When the initial uptake of bis(ethylcyclopentadienyl)ruthenium after the inhibitor butyltrihydroxysilane (100 Pa; a layer with a one-molecule gap in each cell wherever it stays) on uncovered TiN(100) vs. amorphous Si$_3$N$_4$ functionalized with NH$_2$ at 4.3/nm² and NH at 4.3/nm² (precursor supplied at 10 Pa) is calculated with transition-state theory on optB88-vdW//r2SCAN+rVV10 (no better than guessing on published processes) (remark: r2SCAN+rVV10 missed its lab check on sticking probabilities; first steps on ideal surfaces, not a film's selectivity; one patch of a glass that a learned potential made; the limits are for a further step that takes 1 s or no time; the slab has a lower form; this approach missed its lab check on selectivity; uptake on Si3N4 may be too high; uptake on TiN(100) may be too low), the lower limit of log10 of the uptake rate on TiN(100) over that on Si$_3$N$_4$ at 150 °C is -66.5, the lower limit of log10 of the uptake rate on TiN(100) over that on Si$_3$N$_4$ at 250 °C is -54.7, the upper limit of lg(R_TiN(100)/R_Si$_3$N$_4$) at T = 150 °C is -52.0 and the upper limit of lg(R_TiN(100)/R_Si$_3$N$_4$) at T = 250 °C is -40.1. We ran r2SCAN + T-matrix and Boltzmann transport on substitutional Cu in cubic carbon (Fd$\bar{3}$m, No. 227) (charge state -1, 2 unpaired electrons, free-carrier scattering neglected, defect concentration 1 × 10²⁰ cm⁻³) (remark: this method missed its lab check on dopants that give free carriers; leaves out scattering by the defect's spin or reorientation; rough, as its spin state depends on the k-points) and found that its drop in κ$_{lat}$ at T = 300 K is 82 % and its excess thermal resistivity at 300 K is 1.9 m K/kW. When Mo on Ga's site in beta-Ga2O3 (C2/m) (charge +3, on the Ga site with 4 O at 1.84 to 1.87 Å, atom: Ga with 6 O at 1.88 to 2.34 Å, 3.6 Å from the defect) is calculated with PBEsol ΔSCF on r2SCAN geometries (remark: such values missed their lab check, which had only other elements), the Ga 2p binding energy shift with respect to the corresponding site in the pristine bulk is 1.08 eV and the Ga 2p binding energy minus its site-averaged value in the defect-free lattice is 1.01 eV. We ran HSE06 ΔSCF on r2SCAN+rVV10 geometries on a surface Zn atom (bonded to 3 O, and to O of the adsorbate; 1.4 Å below the adsorbate-free surface's top heavy atom; one of 2 alike) beside reacted acetylacetone (enol) (split into C5H7O2 (on Zn) and H (on O)) on hydroxyl-terminated wurtzite ZnO(0001) with bridging OH at a surface density of 5.6 nm⁻² (adsorbed at an areal density of 0.92/nm²) (remark: the slab has an unscreened polarization field; the slab's own field lowers the top's lines by roughly 0.2 eV against the substrate's; other products may be lower) and found that its ΔBE(Zn 2p3/2) vs. the substrate peak is 0.22 eV. When the Rh + In system (two neutral atoms in free space) (lowest electronic state found, unrestricted calculation) is calculated with scalar-relativistic r2SCAN, the S² expectation value at an internuclear distance of 0.35 Å is 2.49, the S² expectation value at an internuclear distance of 0.4 Å is 6.11, the S² expectation value at an internuclear distance of 0.45 Å is 6.03, the S² expectation value at an internuclear distance of 0.5 Å is 12.02, the S² expectation value at an internuclear distance of 0.6 Å is 0.00 and the S² expectation value at an internuclear distance of 0.7 Å is 0.00. When TiI4 adsorbed on Si-terminated C54-TiSi2(111) is calculated with r2SCAN+rVV10//rev-vdW-DF2 (remark: the same calculation in rev-vdW-DF2 missed its lab check on binding energies; some starts fell apart, so it may be short-lived), the Gibbs adsorption energy within the harmonic approximation at 200 °C and 10 Pa is -0.06 eV, the Gibbs adsorption energy within the harmonic approximation at 300 °C and 10 Pa is 0.21 eV and the Gibbs adsorption energy within the harmonic approximation at 400 °C and 10 Pa is 0.48 eV. We ran r2SCAN+rVV10 on pseudomorphic W/TiN(100) with a clean substrate surface (3 ML film) and found that its E$_{vac}$ − E$_F$ is 4.49 eV, its shortest adlayer–N(substrate) interatomic distance, first adlayer is 2.08 Å, its first-layer Bader charge per atom is 0.05 e, its abs(m$_s$) per atom in the topmost layer, Hirshfeld partitioning is 0.39 Bohr magnetons and its d-band center of the topmost atomic layer (E$_F$ = 0) is 0.04 eV. When gaseous InCl3(NCMe)⁺ (doublet, cation of: (acetonitrile)trichloroindium) is calculated with ωB97X-D3(BJ), the smallest indium–chlorine internuclear separation (central atom to ligand) is 2.245 Å, the maximum In–Cl distance (central atom to ligand) is 2.395 Å, the R_In–N is 2.168 Å, the smallest angle between two In–Cl bonds at the same In atom is 68 degrees, the maximum Cl–In–Cl valence angle is 132 degrees and the minimum bond angle θ(Cl–In–N) is 104 degrees. When Ag at the N position in cubic hafnium mononitride (Fm$\bar{3}$m, No. 225) is calculated with RPBE on r2SCAN geometries (remark: not checked against measurements), the E$_{sol}$(Ag) vs. bulk Ag and N$_2$ is 7.95 eV. When the band of the Si-O stretch of OH bonded to Si (mixed with the motion of the slab's own bonds; the higher in wavenumber of 2 such; one mode per cell) at the reacting site after the step O-SiH3* + H2O → O-SiH2(OH)* + H2 (earlier: SiH3(NiPr2) binds at O-H and loses NiPr2 as HNiPr2) on (101) surface of α-cristobalite SiO$_2$ with 4.9 Q³ silanols/nm² (A$_{cell}$ = 1.6 nm²) is calculated with DFT (PBEsol) (remark: such values missed their lab check in r2SCAN+rVV10; the product may have lower forms), the harmonic wavenumber is 942 cm^-1. When Hf$_{0.5}$Zr$_{0.5}$O$_2$:Ce (Pca2₁, Ce on 12.5% of cation sites) (stress-free, one Hf$_{14}$Zr$_{14}$Ce$_4$O$_{64}$ SQS, monodomain, 1 = long axis, 3 = polarization direction with fluorite as the nonpolar reference) is calculated with r2SCAN+rVV10 (remark: not checked against measurements), the piezoelectric constant e$_{33}$ is -1.66 C m⁻², the piezoelectric constant e$_{31}$ is -1.47 C m⁻², the piezoelectric constant e$_{32}$ is -1.56 C m⁻², the piezoelectric constant e$_{15}$ is -0.17 C m⁻² and the piezoelectric constant e$_{24}$ is 0.68 C m⁻². When SiH$_4$ adsorbed on fluorinated monoclinic HfO$_2$(001) with 7.6 bridging F per nm² (undissociated, 0.95 molecules/nm²) is calculated with r2SCAN+rVV10 (remark: one of several forms of this termination; the surface is metastable, as it has a lower form), the min. d(H–Hf), adsorbate H to surface Hf is 2.27 Å and the largest Δd(Si-H) on adsorption is 0.014 Å. We ran r2SCAN+rVV10 on Pca2₁ HfO$_2$ with Gd on 6.25% and Ta on 6.25% of the cation sites (σ = 0, single SQS configuration, Hf$_{28}$Gd$_2$Ta$_2$O$_{64}$) (remark: not checked against measurements) and found that its orientationally averaged ε$_∞$ is 4.77. When the band of the antisymmetric B-H stretch of BH3 bonded to Si (2 modes per cell) at the reacting site after the step B2H6(g) → BH3* + BH3(g) (at an adatom and the nearest rest atom (bare Si and bare Si)) on clean Si(111)-2×2 with adatoms (A$_{cell}$ = 1.5 nm²) is calculated with DFT (PBEsol) (remark: not checked against measurements; the product may have lower forms), the integrated IR absorption intensity per cell, polarised along the surface normal is 0.0 km/mol. When gaseous SnMe3(OCH2CF3) is calculated with PBE0-D3(BJ), the total dipole moment is 3.14 D, the energy of the highest occupied molecular orbital is -7.56 eV, the calculated ε$_{LUMO}$ − ε$_{HOMO}$ is 7.04 eV, the ZPE is 407.5 kJ/mol, the standard molar entropy at 298 K is 513 J/(mol K) and the harmonic frequency of the mode with the highest IR intensity is 1195 cm^-1. When transfer of one H atom from adsorbed cyclo[CH$_2$CH$_2$CH$_2$CHCH] to the surface, giving cyclo[CH$_2$CH$_2$CHCHCH]*, on the aluminum-terminated (110) facet of Al$_3$Ta is calculated with harmonic transition-state theory on RPBE//rev-vdW-DF2 (remark: the reactant is unbound in this method, so this means little), the log10 of the forward rate constant in s⁻¹ at 200 °C is 1.3, the log10 of the forward rate constant in s⁻¹ at 300 °C is 3.4 and the log10 of the forward rate constant in s⁻¹ at 400 °C is 4.8.